Simulation summary

Formula & Space group & Case & Method & Remark & Result \\
\hline
wurtzite aluminum nitride & P6$_3$mc, no. 186 & Ca$_\text{Al}$-Va$_\text{N}$ pair & PBE0 & - & E$_b$ (Ca$_\text{Al}^{×}$ + Va$_\text{N}^{••}$ → (Ca$_\text{Al}$–Va$_\text{N}$)$^{••}$, positive if bound) 2.98 eV; E$_b$ (Ca$_\text{Al}^{×}$ + Va$_\text{N}^{•}$ → (Ca$_\text{Al}$–Va$_\text{N}$)$^{•}$, positive if bound) 2.39 eV; E$_b$ (Ca$_\text{Al}$′ + Va$_\text{N}^{•}$ → (Ca$_\text{Al}$–Va$_\text{N}$)$^{×}$, positive if bound) 1.65 eV; E$_b$ (Ca$_\text{Al}$′ + Va$_\text{N}^{×}$ → (Ca$_\text{Al}$–Va$_\text{N}$)′, positive if bound) 1.28 eV; E$_b$ (Ca$_\text{Al}$′ + Va$_\text{N}$′ → (Ca$_\text{Al}$–Va$_\text{N}$)′′, positive if bound) 0.83 eV \\
diamond cubic Si & Fd-3m & Sb on Si's site next to interstitial N & DFT-r2SCAN & - & E$_b$ (Sb$_\text{Si}^{•}$ + N$_\text{i}^{•}$ → (Sb$_\text{Si}$–N$_\text{i}$)$^{••}$, positive if bound) 0.03 eV; E$_b$ (Sb$_\text{Si}^{•}$ + N$_\text{i}^{×}$ → (Sb$_\text{Si}$–N$_\text{i}$)$^{•}$, positive if bound) 0.34 eV; E$_b$ (Sb$_\text{Si}^{•}$ + N$_\text{i}$′ → (Sb$_\text{Si}$–N$_\text{i}$)$^{×}$, positive if bound) 0.74 eV \\
monoclinic ZrO2 & P21/c & Hf on Zr's site next to Ti on Zr's site & PBE0 & - & E$_b$ (Hf$_\text{Zr}^{×}$ + Ti$_\text{Zr}^{•}$ → (Hf$_\text{Zr}$–Ti$_\text{Zr}$)$^{•}$, positive if bound) -0.10 eV; E$_b$ (Hf$_\text{Zr}^{×}$ + Ti$_\text{Zr}^{×}$ → (Hf$_\text{Zr}$–Ti$_\text{Zr}$)$^{×}$, positive if bound) 0.00 eV; E$_b$ (Hf$_\text{Zr}^{×}$ + Ti$_\text{Zr}$′ → (Hf$_\text{Zr}$–Ti$_\text{Zr}$)′, positive if bound) 0.01 eV; E$_b$ (Hf$_\text{Zr}^{×}$ + Ti$_\text{Zr}$′′ → (Hf$_\text{Zr}$–Ti$_\text{Zr}$)′′, positive if bound) 0.02 eV \\
2H-MoS2 & P63/mmc & F on S's site next to W on Mo's site & DFT-r2SCAN & - & E$_b$ (F$_\text{S}^{•}$ + W$_\text{Mo}^{×}$ → (F$_\text{S}$–W$_\text{Mo}$)$^{•}$, positive if bound) -0.06 eV; E$_b$ (F$_\text{S}^{×}$ + W$_\text{Mo}^{×}$ → (F$_\text{S}$–W$_\text{Mo}$)$^{×}$, positive if bound) -0.03 eV; E$_b$ (F$_\text{S}$′ + W$_\text{Mo}^{×}$ → (F$_\text{S}$–W$_\text{Mo}$)′, positive if bound) -0.04 eV \\
4H-silicon carbide & P6$_3$mc, no. 186 & complex formed by an aluminum-on-silicon substitution and a vanadium-on-silicon substitution & DFT-r2SCAN & - & E$_b$ (Al$_\text{Si}$′ + V$_\text{Si}^{•}$ → (Al$_\text{Si}$–V$_\text{Si}$)$^{×}$, positive if bound) 0.60 eV; E$_b$ (Al$_\text{Si}$′ + V$_\text{Si}^{×}$ → (Al$_\text{Si}$–V$_\text{Si}$)′, positive if bound) 0.14 eV; E$_b$ (Al$_\text{Si}$′ + V$_\text{Si}$′ → (Al$_\text{Si}$–V$_\text{Si}$)′′, positive if bound) -0.46 eV \\
β-Ga2O3 & C2/m & vacancy of Ga next to interstitial H & PBE0 & v_Ga–H_i can rearrange into a lower defect; the host may rearrange around v_Ga(-2); v_Ga can rearrange into a lower defect & E$_b$ (Va$_\text{Ga}$′′ + H$_\text{i}^{•}$ → (Va$_\text{Ga}$–H$_\text{i}$)′, positive if bound) 2.32 eV \\
zinc-blende InP & F-43m & Zn on In's site next to a vacancy of P & DFT-HSE06 & - & E$_b$ (p-type limit, E$_F$ = E$_v$, positive if bound) 1.26 eV; E$_b$ (E$_F$ = E$_v$ + E$_g$/2, positive if bound) 0.75 eV; E$_b$ (n-type limit, E$_F$ = E$_c$, positive if bound) 0.21 eV; E$_b$ (neutral pair from neutral constituents, positive if bound) 1.96 eV \\
rutile tin dioxide & - & Nb$_\text{Sn}$-Va$_\text{Sn}$ pair & DFT-HSE06 & Nb_Sn–v_Sn(+1) can rearrange into a lower defect; the host may rearrange around Nb_Sn–v_Sn(+1); Nb_Sn–v_Sn can rearrange into a lower defect; v_Sn(0) can rearrange into a lower defect; the host may rearrange around v_Sn(0); v_Sn can rearrange into a lower defect & E$_b$ (p-type limit, E$_F$ = E$_v$, positive if bound) 1.65 eV \\